{"formula": "TcTiH", "sg": "#123", "case": "element: Ti", "xc": "r2SCAN meta-GGA", "average Ti 2p3/2 screening shift [eV]": 0.16}